Simulation summary

formula  system  method  T_N^MF (total-energy mapping) [K]
cubic Cl₃MnTl  transition: Néel  r2SCAN+U fit to orders, mean field  152